Simulation summary

Formula, Symmetry, Functional, Remark, Electronic density of states near the Fermi level (within about 0.4 eV) [states/eV per atom]
Cu2NiAu3Ag3In6, R3, DFT (PBEsol), doubtful, 0.331